clean (111) facet of Cu, reaction [CH3O3S]* + HfCp(NMe2)3 → NMe2* + [CH3O3S]Hf(C5H5)(NMe2)2* (HfCp(NMe2)3 = (cyclopentadienyl)tris(dimethylamido)hafnium) at a full inhibitor layer of methanesulfonic acid (bound by MeSO3H → CH3SO3* + ½ H2; 5.4 per nm²), less one molecule per cell,, supercell area of 1.48 nm² by rev-vdW-DF2//r2SCAN+rVV10 (remark: not checked against measurements; an unconfirmed saddle; the reference layer relaxed to a lower form) → transition-state energy referenced to the reactants at infinite separation 1.04 eV, E$_{TS}$ − E$_{IS}$, with the adsorbed state as initial state (IS) 1.77 eV
a-Si$_3$N$_4$ with an areal density of 4.3 per nm² for NH$_2$ and 4.3 per nm² for NH, reaction [C4H7O2]* + MoCl5 → Cl* + [C4H7O2]MoCl4 at a full inhibitor layer of butanoic acid (bound by nPrCOOH + NH2* → C4H7O2* + NH3; 4.3 per nm²), less one molecule per cell,, supercell area of 1.16 nm² by rev-vdW-DF2//r2SCAN+rVV10 (remark: not checked against measurements; an unconfirmed saddle; its edge-sharing tetrahedra may be unusually reactive; one patch of a glass that a learned potential made; the slab has a lower form) → transition-state energy referenced to the reactants at infinite separation 1.25 eV, E$_{TS}$ − E$_{IS}$, with the adsorbed state as initial state (IS) 2.09 eV
clean (0001) facet of Ru, reaction MoO2Cl2 → MoO2Cl2* (between the inhibitors) at a full inhibitor layer of butanethiol (bound by BuSH → C4H9S* + ½ H2; 5.7 per nm²), less one molecule per cell,, supercell area of 1.57 nm² by r2SCAN+rVV10 (remark: not checked against measurements; the top may be a constrained point on the way into the layer) → transition-state energy referenced to the reactants at infinite separation -0.53 eV
hydrogenated amorphous silicon carbon nitride (SiCN:H) with 21 at.% H (model composition Si$_{46}$N$_{32}$C$_{26}$H$_{28}$), reaction Si-H + H2O → Si-OH + H2 of one molecule with one Si-H bond, single site chosen for low TS energy, bond length: 1.49 Å, attacked Si coordination: 1 H + 1 N + 2 C, leaving H coordination: 1 Si by r2SCAN on r2SCAN+rVV10 geometries (remark: barely checked against measurements; the glass is a bond-switching model; other bonds change too; this glass's gap and easiest reactions may be those of defects; probably about 0.2 eV too low, to judge by coupled cluster on molecules) → barrier height ΔE‡ relative to the infinitely separated molecule and glass 1.12 eV, barrier to reaction from the molecule's energetically most favourable state beside the bond 1.76 eV
amorphous HfO$_2$ with 6.7×10¹⁴ OH/cm², reaction O-[C4H12NSi]* + HfI4 → O-HfI3* + [C4H12NSi]I at a full inhibitor layer of bis(dimethylamino)dimethylsilane (bound by SiMe2(NMe2)2 + H* → SiC4H12N* + C2H7N; 1.7 per nm²), supercell area of 1.19 nm² by r2SCAN+rVV10 (remark: not checked against measurements; an unconfirmed saddle; one patch of a glass that a learned potential made) → transition-state energy referenced to the reactants at infinite separation 1.30 eV, E$_{TS}$ − E$_{IS}$, with the adsorbed state as initial state (IS) 1.91 eV
bare C54 TiSi$_2$(001) surface, reaction HfCl4 → HfCl3* + Cl* at a full inhibitor layer of butanethiol (bound by BuSH → C4H9S* + H*; 5.1 per nm²), supercell area of 1.57 nm² by optB88-vdW//r2SCAN+rVV10 (remark: not checked against measurements; an unconfirmed saddle; the inhibitors move aside, over an unknown barrier; the slab has a lower form) → transition-state energy referenced to the reactants at infinite separation 2.01 eV, E$_{TS}$ − E$_{IS}$, with the adsorbed state as initial state (IS) 2.57 eV, ΔE‡ shift of the TS level by the inhibitor (inhibited − uninhibited, best site on each) 5.23 eV
amorphous SiO$_2$ with 4.1×10¹⁴ OH/cm², reaction O-[C3H9Si]* + MoF6 → O-MoF5* + [C3H9Si]F at a full inhibitor layer of (dimethylamino)trimethylsilane (bound by SiMe3(NMe2) + H* → SiC3H9* + C2H7N; 2.8 per nm²), supercell area of 1.45 nm² by HSE06-D3(BJ)//r2SCAN+rVV10 (remark: not checked against measurements; one patch of a glass that a learned potential made; the slab has a lower form) → transition-state energy referenced to the reactants at infinite separation 1.63 eV, E$_{TS}$ − E$_{IS}$, with the adsorbed state as initial state (IS) 2.01 eV, ΔE$_{rxn}$ (separated reactants → adsorbed products) -0.49 eV, ΔE$_{rxn}$ (separated reactants → separated products) -0.16 eV
amorphous Al$_2$O$_3$ with 7.2×10¹⁴ OH/cm², reaction Mo(C6H6)2 → Mo(C6H6)* + C6H6 at a full inhibitor layer of bis(dimethylamino)dimethylsilane (bound by SiMe2(NMe2)2 + H* → SiC4H12N* + C2H7N; 1.8 per nm²), less one molecule per cell,, supercell area of 1.11 nm² by rev-vdW-DF2//r2SCAN+rVV10 (remark: not checked against measurements; a structure isn't fully relaxed; from a constrained structure, not a true saddle; one patch of a glass that a learned potential made; the slab has a lower form; the true top may be higher) → transition-state energy referenced to the reactants at infinite separation 0.08 eV, ΔE‡ shift of the TS level by the inhibitor (inhibited − uninhibited, best site on each) -0.98 eV
a-GeO$_2$, reaction Ge-O + HF → Ge-F + H-O of one molecule with one Ge-O bond, avg. over 3 typical bond sites by r2SCAN+rVV10 (remark: barely checked against measurements; a learned potential made the glass; probably about 0.2 eV too low, to judge by coupled cluster on molecules; at some sites the attacked bond doesn't fully break) → barrier height ΔE‡ relative to the infinitely separated molecule and glass 0.36 eV, barrier to reaction from the molecule's energetically most favourable state beside the bond 0.87 eV
bare TiN(100), reaction [C5H7O2]* + Ru(EtCp)2 → EtCp* + [C5H7O2]Ru(EtCp)* (Ru(EtCp)2 = bis(ethylcyclopentadienyl)ruthenium) at a full inhibitor layer of acetylacetone (enol) (bound by Hacac → C5H7O2* + ½ H2; 3.4 per nm²), less one molecule per cell,, 1.78 nm² cell by optB88-vdW//r2SCAN+rVV10 (remark: not checked against measurements; a structure isn't fully relaxed; from a constrained structure, not a true saddle) → transition-state energy referenced to the reactants at infinite separation 3.95 eV
clean (110) facet of W, reaction [C2H6N]* + Hf(MeCp)2Me(OMe) → Me* + [C2H6N]Hf(MeCp)2(OMe) (Hf(MeCp)2Me(OMe) = methoxo(methyl)bis(methylcyclopentadienyl)hafnium) at a full inhibitor layer of bis(dimethylamino)dimethylsilane (bound by SiMe2(NMe2)2 → SiC4H12N* + C2H6N*; 1.3 per nm²), supercell area of 1.48 nm² by r2SCAN+rVV10 (remark: not checked against measurements; from a constrained structure, not a true saddle) → transition-state energy referenced to the reactants at infinite separation 2.01 eV, E$_{TS}$ − E$_{IS}$, with the adsorbed state as initial state (IS) 2.80 eV
a-MoO$_3$ with 4.1 OH/nm² (Mo native oxide model), reaction O-H* + Hf(MeCp)2Me(OMe) → O-Hf(MeCp)2Me* + MeOH (Hf(MeCp)2Me(OMe) = methoxo(methyl)bis(methylcyclopentadienyl)hafnium), supercell area of 1.46 nm² by HSE06-D3(BJ)//r2SCAN+rVV10 (remark: r2SCAN+rVV10 missed its lab check on barriers; from a constrained structure, not a true saddle; one patch of a glass that a learned potential made) → transition-state energy referenced to the reactants at infinite separation -0.83 eV